{"compound": "monoclinic HfZrO4 (HZO)", "space_group": "Pc, no. 7", "system": "Va(Zr)–W(Hf) pair, chemically ordered alloy, most stable configuration at every charge state", "method": "DD-r2SCAN", "remark": "its two charges lie on unlike sites or axes; not checked against measurements", "(3-/4-) CTL above the VBM [eV]": 4.77, "pressure coefficient of the (-3/-4) transition level relative to the valence band maximum [meV/GPa]": 16, "pressure derivative of the (-3/-4) level depth below the conduction-band minimum [meV/GPa]": -3}
{"compound": "wurtzite aluminum nitride", "space_group": "P63mc, no. 186", "system": "Al(i) defect, ground-state configuration in each charge state", "method": "r2SCAN", "remark": "not checked against measurements", "(1+/0) CTL above the VBM [eV]": 4.44, "pressure coefficient of the (+1/0) transition level relative to the valence band maximum [meV/GPa]": 10, "pressure derivative of the (+1/0) level depth below the conduction-band minimum [meV/GPa]": 32}
{"compound": "interstitial Mg atom in hydrogenated amorphous silicon containing 10 at.% hydrogen", "system": "average of the lowest-energy sites of the cells", "method": "DD-PBE0 on r2SCAN geometries", "remark": "not checked against measurements; a learned potential made the glass", "(2+/0) CTL above the VBM [eV]": 0.35}
{"compound": "O interstitial in amorphous InGaZnO4 (cooling rate 3 K/ps)", "system": "at a site where it rests at charge 0 as a peroxide ion, with O bonded to Zn at 1.97 Å, Ga at 2.11 Å, In at 2.29 Å, and O bonded to Zn at 2.08 Å, Zn at 2.14 Å", "method": "HSE06", "remark": "a learned potential made the glass; not checked against measurements, and a related check on crystals missed; one site in one model; includes a lasting rearrangement of the glass", "(0/2-) CTL above the VBM [eV]": 1.55}
{"compound": "β-gallium oxide", "space_group": "C2/m, no. 12", "system": "Mn(i) defect", "method": "DD-RSH-CAM", "remark": "a lower state may be missing; less sure for a partly filled d or f shell; an unsure finite-size correction; the carriers may be the host's own; a charge may not be stable; the host's gap may be too wide; this method missed its lab check", "(6+/4+) CTL above the VBM [eV]": 0.44, "(6+/4+) CTL below the CBM [eV]": 5.31}
{"compound": "monoclinic hafnium oxide", "space_group": "P21/c, no. 14", "system": "Mn(Hf) defect, total magnetic moment 4 μB for q = +1 and 3 μB for q = 0", "method": "r2SCAN", "remark": "the spin is unsure; one charge would lose its carrier to a band; the host itself traps this carrier about as well; this method missed its lab check", "(1+/0) CTL above the VBM [eV]": -0.03, "(1+/0) CTL below the CBM [eV]": 4.62}
{"compound": "4H-silicon carbide", "system": "P(C)–O(C) pair, ground-state configuration in each charge state", "method": "HSE06", "remark": "the pair may not be bound; its two charges lie on unlike sites or axes; not checked against measurements", "(3+/1+) CTL above the VBM [eV]": 1.26, "pressure coefficient of the (+3/+1) transition level relative to the valence band maximum [meV/GPa]": 5, "pressure derivative of the (+3/+1) level depth below the conduction-band minimum [meV/GPa]": -3}
{"compound": "Sc on Mo's site in free-standing monolayer 2H-MoS2", "method": "rev-vdW-DF2", "remark": "such values missed their lab check", "(1+/0) CTL above the VBM [eV]": -0.14, "(1+/0) CTL below the CBM [eV]": 1.87, "(+1/0) transition level referenced to vacuum [eV]": -6.30, "(0/1-) CTL above the VBM [eV]": 0.68, "(0/1-) CTL below the CBM [eV]": 1.04, "(0/-1) transition level referenced to vacuum [eV]": -5.48}
{"compound": "adatom of Se on the Se face on free-standing monolayer WSSe (Janus 2H)", "method": "r2SCAN+rVV10 + spin-orbit coupling", "remark": "such values missed their lab check", "(0/1-) CTL above the VBM [eV]": 1.79, "(0/1-) CTL below the CBM [eV]": -0.21, "(0/-1) transition level referenced to vacuum [eV]": -3.64}
{"compound": "zinc-blende InP", "space_group": "F-43m", "system": "Zn on In's site", "measured": "InP (F-43m): defect level above the valence band = 46.4 meV (for Zn, acceptor, In site), defect level above the valence band = 0.046 eV (for Zn, acceptor)", "method": "HSE06 + a hydrogenic model with r2SCAN's band mass", "remark": "not checked against measurements", "(0/1-) CTL above the VBM [eV]": 0.04, "(0/1-) CTL below the CBM [eV]": 1.37}
{"compound": "substitutional defect F_S in an unsupported 1T-ZrS2 sheet one monolayer thick", "method": "dielectric-dependent range-separated hybrid r2SCAN", "remark": "a shallow level, mostly set by the cell's size; depends on the cell's size; such values missed their lab check", "(1+/0) CTL above the VBM [eV]": 2.24, "(1+/0) CTL below the CBM [eV]": 0.62, "(+1/0) transition level referenced to vacuum [eV]": -5.27}
{"compound": "Ti_i (intralayer) in free-standing monolayer 1T-PtSe2", "method": "r2SCAN+rVV10", "remark": "such values missed their lab check", "(0/1-) CTL above the VBM [eV]": 1.72, "(0/1-) CTL below the CBM [eV]": -0.15, "(0/-1) transition level referenced to vacuum [eV]": -4.23}
{"compound": "B-for-S substitution in a freestanding 2H-phase WS2 monolayer", "method": "dielectric-dependent range-separated hybrid r2SCAN", "remark": "such values missed their lab check", "(1+/0) CTL above the VBM [eV]": 0.20, "(1+/0) CTL below the CBM [eV]": 2.73, "(+1/0) transition level referenced to vacuum [eV]": -6.23, "(0/1-) CTL above the VBM [eV]": 1.18, "(0/1-) CTL below the CBM [eV]": 1.75, "(0/-1) transition level referenced to vacuum [eV]": -5.25}
{"compound": "zinc-blende aluminum antimonide", "system": "Ge(Sb) defect", "method": "r2SCAN+rVV10 with HSE06 band edges + a hydrogenic model with r2SCAN's band mass", "remark": "spin-orbit coupling matters here, and is left out; this method missed its lab check", "(0/1-) CTL above the VBM [eV]": 0.06, "(0/1-) CTL below the CBM [eV]": 1.70}
{"compound": "wurtzite InN", "space_group": "P63mc", "system": "interstitial Ta", "method": "DD-RSH-CAM + a hydrogenic model with r2SCAN's band mass", "remark": "an unsure finite-size correction; a lower state may be missing; spin-orbit coupling matters here, and is left out; less sure for a partly filled d or f shell; this method missed its lab check", "(4+/3+) CTL above the VBM [eV]": 0.60, "(4+/3+) CTL below the CBM [eV]": 0.09, "(3+/2+) CTL above the VBM [eV]": 0.63, "(3+/2+) CTL below the CBM [eV]": 0.05, "(2+/1+) CTL above the VBM [eV]": 0.66, "(2+/1+) CTL below the CBM [eV]": 0.02}
{"compound": "diamond-cubic Ge", "space_group": "Fd-3m", "system": "B on Ge's site", "measured": "Ge (Fd-3m): defect level above the valence band = 0.0104 eV (for B, acceptor, Ge site), defect level above the valence band = 0.0104 eV (for B, 300 K, acceptor)", "method": "r2SCAN with HSE06 band edges + a hydrogenic model with r2SCAN's band mass", "remark": "an unsure finite-size correction; spin-orbit coupling matters here, and is left out; this method missed its lab check", "(0/1-) CTL above the VBM [eV]": 0.01, "(0/1-) CTL below the CBM [eV]": 0.75}
{"compound": "Bi on B's site in free-standing monolayer h-BN", "method": "rev-vdW-DF2", "remark": "such values missed their lab check", "(0/1-) CTL above the VBM [eV]": 4.37, "(0/-1) transition level referenced to vacuum [eV]": -1.60}
{"compound": "Si substitutional at the W site of freestanding single-layer WSi2N4", "method": "dielectric-dependent range-separated hybrid r2SCAN", "remark": "such values missed their lab check", "(1+/0) CTL above the VBM [eV]": 0.43, "(1+/0) CTL below the CBM [eV]": 2.83, "(+1/0) transition level referenced to vacuum [eV]": -5.36, "(0/1-) CTL above the VBM [eV]": 1.40, "(0/1-) CTL below the CBM [eV]": 1.86, "(0/-1) transition level referenced to vacuum [eV]": -4.39}
{"compound": "N_O in a-In2O3", "system": "O site originally coordinated by four In atoms at 2.12, 2.12, 2.18 and 2.25 Å", "method": "r2SCAN", "remark": "a learned potential made the glass; not checked against measurements, and a related check on crystals missed; one site in one model", "(1+/1-) CTL above the VBM [eV]": 0.54}
{"compound": "WO3", "space_group": "P21/c", "system": "interstitial As", "method": "DD-RSH-CAM + a hydrogenic model with r2SCAN's band mass", "remark": "a lower state may be missing; this method missed its lab check", "(3+/2+) CTL above the VBM [eV]": 3.78, "(3+/2+) CTL below the CBM [eV]": 0.11, "(2+/1+) CTL above the VBM [eV]": 3.84, "(2+/1+) CTL below the CBM [eV]": 0.05, "(1+/0) CTL above the VBM [eV]": 3.88, "(1+/0) CTL below the CBM [eV]": 0.01}
{"compound": "zincite (zinc oxide)", "system": "Va(O)–Na(Zn) pair, ground-state configuration in each charge state", "method": "HSE06", "remark": "not checked against measurements", "(1+/1-) CTL above the VBM [eV]": 2.26, "pressure coefficient of the (+1/-1) transition level relative to the valence band maximum [meV/GPa]": -52, "pressure derivative of the (+1/-1) level depth below the conduction-band minimum [meV/GPa]": 68}
{"compound": "wurtzite GaN", "space_group": "P63mc", "system": "Re on Ga's site", "method": "r2SCAN with HSE06 band edges", "remark": "spin-orbit coupling matters here, and is left out; less sure for a partly filled d or f shell; the host's gap may be too narrow", "(2+/1+) CTL above the VBM [eV]": 2.11, "(2+/1+) CTL below the CBM [eV]": 1.10, "(1+/0) CTL above the VBM [eV]": 2.88, "(1+/0) CTL below the CBM [eV]": 0.33}
{"compound": "rhombohedral yttrium oxyfluoride", "system": "C(F) defect", "method": "DD-RSH-CAM", "remark": "the host's gap may be too wide", "(3+/1+) CTL above the VBM [eV]": 4.70, "(3+/1+) CTL below the CBM [eV]": 3.82, "(1+/1-) CTL above the VBM [eV]": 5.23, "(1+/1-) CTL below the CBM [eV]": 3.29, "(1-/2-) CTL above the VBM [eV]": 5.79, "(1-/2-) CTL below the CBM [eV]": 2.73}
{"compound": "rutile magnesium fluoride", "system": "In(Mg) defect", "method": "HSE06", "remark": "a charge may not be stable; the host's gap may be too narrow; this method missed its lab check", "(1+/0) CTL above the VBM [eV]": 6.80, "(1+/0) CTL below the CBM [eV]": 2.66, "(0/1-) CTL above the VBM [eV]": 6.99, "(0/1-) CTL below the CBM [eV]": 2.47}
{"compound": "zinc-blende aluminum arsenide", "system": "Rh(Al) defect", "method": "r2SCAN with HSE06 band edges", "remark": "less sure for a partly filled d or f shell", "(0/1-) CTL above the VBM [eV]": 1.39, "(0/1-) CTL below the CBM [eV]": 0.70}
{"compound": "Dy2O3", "space_group": "Ia-3", "system": "interstitial W", "method": "HSE06", "remark": "a lower state may be missing; spin-orbit coupling matters here, and is left out; less sure for a partly filled d or f shell; an unsure finite-size correction; the host's gap may be too narrow; this method missed its lab check", "(6+/5+) CTL above the VBM [eV]": 1.48, "(6+/5+) CTL below the CBM [eV]": 4.00}
{"compound": "2H-molybdenum ditelluride", "system": "Bi(Te) defect", "method": "DD-RSH-CAM", "remark": "spin-orbit coupling matters here, and is left out; may be too deep; this method missed its lab check", "(0/1-) CTL above the VBM [eV]": 0.19, "(0/1-) CTL below the CBM [eV]": 0.95}
{"compound": "B-Ta2O5", "space_group": "C2/c", "system": "interstitial Fe", "method": "HSE06", "remark": "a lower state may be missing; less sure for a partly filled d or f shell; an unsure finite-size correction; the carriers may be the host's own; a charge may not be stable; the host's gap is unsure; this method missed its lab check", "(6+/3+) CTL above the VBM [eV]": 0.57, "(6+/3+) CTL below the CBM [eV]": 4.19}
{"compound": "α-quartz silica", "space_group": "P3221, no. 154", "system": "F(i) defect", "method": "HSE06", "remark": "a lower state may be missing; the guest may have taken a host atom's site; the host's gap may be too narrow; this method missed its lab check", "(1+/0) CTL above the VBM [eV]": 1.47, "(1+/0) CTL below the CBM [eV]": 6.36}
{"compound": "beta-silicon nitride", "space_group": "P63/m, no. 176", "system": "Fe(Si) defect", "method": "HSE06", "remark": "less sure for a partly filled d or f shell; the host's gap may be too narrow; this method missed its lab check", "(0/1-) CTL above the VBM [eV]": 0.61, "(0/1-) CTL below the CBM [eV]": 5.15, "(1-/2-) CTL above the VBM [eV]": 3.70, "(1-/2-) CTL below the CBM [eV]": 2.06}
{"compound": "rutile TiO2", "space_group": "P42/mnm", "system": "Br on O's site", "method": "r2SCAN with HSE06 band edges + a polaron self-interaction correction", "remark": "the host's gap is unsure; this method missed its lab check", "(1+/0) CTL above the VBM [eV]": 3.21, "(1+/0) CTL below the CBM [eV]": 0.17}
{"compound": "sphalerite (zinc sulfide)", "system": "As(S) defect", "method": "DD-RSH-CAM", "remark": "this method missed its lab check", "(2+/1+) CTL above the VBM [eV]": 0.52, "(2+/1+) CTL below the CBM [eV]": 3.57, "(1+/0) CTL above the VBM [eV]": 0.89, "(1+/0) CTL below the CBM [eV]": 3.21, "(0/1-) CTL above the VBM [eV]": 1.54, "(0/1-) CTL below the CBM [eV]": 2.55}